DFT results

| Crystal | Symmetry | Case | Functional | Remark | Result |
|---|---|---|---|---|---|
| ZrSnSe4 | - | sheet, on the lattice of ZrSnS4 | PBEsol | - | average nearest-neighbor distance 2.664 angstrom; vertical height h between the lowest and highest atoms 3.307 angstrom; mean bond length between the Se site and its 3 nearest neighbours 2.677 angstrom |
| La2PbHfO6 | R-3 | +3% biaxial strain in the (0001) plane, other dimensions held | PBE | - | average nearest-neighbor distance 2.240 angstrom; shortest O–neighbor distance in the first coordination shell 2.127 angstrom; maximum first-shell bond length around oxygen 2.127 angstrom |
| GeO2 | P6422 | - | PBEsol | doubtful | average nearest-neighbor distance 1.754 angstrom; unit-cell edge length c 5.941 angstrom; mean bond length between the Ge site and its 4 nearest neighbours 1.754 angstrom |
| Ga6Te3Se2S | - | sheet, +6% uniaxial strain along a shortest lattice vector, other dimensions held | PBE | - | average nearest-neighbor distance 2.530 angstrom; vertical height h between the lowest and highest atoms 4.846 angstrom; shortest Te–neighbor distance in the first coordination shell 2.675 angstrom; maximum first-shell bond length around tellurium 2.704 angstrom |
| W2HfSnSe8 | C2/m | using the W2HfSnS8 cell parameters | PBEsol | - | average nearest-neighbor distance 2.541 angstrom; mean bond length between the Se site and its 3 nearest neighbours 2.582 angstrom |
| WTiS3Se | - | nanosheet | PBEsol | - | average nearest-neighbor distance 2.419 angstrom; vertical height h between the lowest and highest atoms 3.231 angstrom; a-axis lattice constant 3.227 angstrom; lattice constant b 5.673 angstrom; mean bond length between the Ti site and its 6 nearest neighbours 2.442 angstrom |
| ordered SnS0.5Se0.5 | R-3m | under biaxial strain of -1.5% in the (11-20) plane, other dimensions fixed | PBEsol | - | average nearest-neighbor distance 2.859 angstrom; shortest S–neighbor distance in the first coordination shell 2.837 angstrom; maximum first-shell bond length around sulfur 2.861 angstrom |
| MoIrSi | F-43m | using the MoCoSi cell parameters | PBE | - | average nearest-neighbor distance 2.402 angstrom; mean bond length between the Ir site and its 8 nearest neighbours 2.402 angstrom |
| GeSi2O6 | C2 | on the lattice of SnSi2O6 | PBE | - | average nearest-neighbor distance 1.648 angstrom; mean bond length between the Ge site and its 4 nearest neighbours 1.763 angstrom |
| Sc4Al3N7 | Immm | +2.4% biaxial strain in the (001) plane, other dimensions held | PBEsol | - | average nearest-neighbor distance 2.141 angstrom; shortest Al–neighbor distance in the first coordination shell 2.062 angstrom; maximum first-shell bond length around aluminum 2.237 angstrom |
| Ba4HfO6 | R-3c | using the Sr4HfO6 cell parameters | PBE | - | average nearest-neighbor distance 2.286 angstrom; average Ba-site bond length (first coordination sphere) 2.689 angstrom |
| ordered SnS0.5Se1.5 | P3m1 | using the Pt2SSe3 cell parameters | rev-vdW-DF2 | - | average nearest-neighbor distance 2.624 angstrom; mean bond length between the Sn site and its 6 nearest neighbours 2.632 angstrom |
| ordered WS1.5Se0.5 | Cm | under biaxial strain of +2% in the (100) plane, other dimensions fixed | PBE+D3(BJ) | - | average nearest-neighbor distance 2.441 angstrom; shortest S–neighbor distance in the first coordination shell 2.415 angstrom; maximum first-shell bond length around sulfur 2.428 angstrom |
| YAl2Si2 | P-3m1 | uniaxial strain ∥ [1-100]: +2.4%, transverse dimensions constant | r²SCAN | - | average nearest-neighbor distance 2.607 angstrom; shortest Al–neighbor distance in the first coordination shell 2.513 angstrom; maximum first-shell bond length around aluminum 2.532 angstrom |
| MnTe | P63/mmc | under biaxial strain of +2% in the (0001) plane, other dimensions fixed | PBEsol | - | average nearest-neighbor distance 2.804 angstrom; shortest Mn–neighbor distance in the first coordination shell 2.804 angstrom |
| ZnSiAsSb | R3m | under biaxial strain of +1% in the (0001) plane, other dimensions fixed | PBE | - | average nearest-neighbor distance 2.540 angstrom; shortest As–neighbor distance in the first coordination shell 2.513 angstrom; maximum first-shell bond length around arsenic 2.583 angstrom |